Calculated properties

When Ba2CrO5 (space group C2/m) is calculated with r2SCAN meta-GGA, the energy above hull (E<sub>hull</sub>) is 8 meV atom⁻¹, the energy of cohesion is 5.34 eV per atom and the crystal density is 4.65 g cm⁻³.

When barium pyroborate (space group P2<sub>1</sub>/c) is calculated with r2SCAN meta-GGA, the elastic constant C<sub>11</sub> is 78.5 GPa, the elastic constant C<sub>12</sub> is 60.7 GPa, the elastic constant C<sub>13</sub> is 47.2 GPa, the elastic constant C<sub>22</sub> is 92.3 GPa, the elastic constant C<sub>23</sub> is 46.5 GPa and the elastic constant C<sub>33</sub> is 82.0 GPa.

We ran r2SCAN meta-GGA on SrPdZnGe<sub>2</sub> (space group I-4m2) and found that its absorption cross section per unit volume of a small sphere in water from 400 to 700 nm is 14 μm²/μm³ and its absorption cross section per unit volume of a small sphere in water from 700 to 1350 nm is 11 μm²/μm³.

When Zn(NH<sub>3</sub>)CO<sub>3</sub> (space group Pna2<sub>1</sub>) is calculated with r2SCAN+rVV10, the main component V<sub>zz</sub> of the EFG tensor at N is -4.22 ×10²¹ V/m², the asymmetry parameter η of the N EFG tensor is 0.04, the magnitude of e²qQ/h at the N site is 2.09 MHz and the position of the highest-frequency peak in the nitrogen NQR spectrum is 1.58 MHz.

We ran r2SCAN meta-GGA on TaNb<sub>6</sub>Ir (space group Cmmm) and found that its Ta 5d orbital occupancy per atom is 4.0, its occupied Ta 5d band centre relative to E<sub>F</sub> is -1.74 eV, its Nb 4d orbital occupancy per atom is 4.2, its occupied Nb 4d band centre relative to E<sub>F</sub> is -1.93 eV, its Ir 5d orbital occupancy per atom is 7.8 and its occupied Ir 5d band centre relative to E<sub>F</sub> is -3.50 eV.

We ran r2SCAN meta-GGA on Sr<sub>10</sub>Pd (space group C2/m) and found that its worst-axis ρ<sub>0λ</sub> is 116 ×10⁻¹⁶ Ω m² and its spin polarization P of the electric current is -5 %.

When HfTiCoCu (space group F-43m) is calculated with r2SCAN meta-GGA, the DOS at E<sub>F</sub> is 0.45 per eV per atom.

When Mg<sub>2</sub>PdSi<sub>2</sub> (space group P4/mbm) is calculated with r2SCAN meta-GGA, the main component V<sub>zz</sub> of the EFG tensor at Mg is 0.54 ×10²¹ V/m², the asymmetry parameter η of the Mg EFG tensor is 0.10, the magnitude of e²qQ/h at the Mg site is 2.61 MHz, the position of the highest-frequency peak in the magnesium NQR spectrum is 0.781 MHz, the main component V<sub>zz</sub> of the EFG tensor at Pd is 4.57 ×10²¹ V/m² and the asymmetry parameter η of the Pd EFG tensor is 0.00.

When PdPt9Zn2 (space group P4/mmm) is calculated with r2SCAN meta-GGA, the mean Bader charge on palladium atoms is 0.19 e, the mean Bader charge on platinum atoms is -0.20 e and the mean Bader charge on zinc atoms is 0.82 e.

We ran r2SCAN meta-GGA on PtAuGa (space group Imm2) and found that its mean imaginary dielectric constant ε₂ due to interband transitions at wavelengths of 800 to 2500 nm is 43.

When BaAg2ZnF8 (space group P-1) is calculated with HSE06 hybrid DFT, the maximum absolute site-projected moment within Ag spheres is 0.61 Bohr magnetons.

We ran r2SCAN meta-GGA on ScMgPdPt (space group F-43m) and found that its L* is 80, its colour parameter a* is 3, its b* coordinate in CIELAB colour space is 21 and its CIELAB chroma is 21.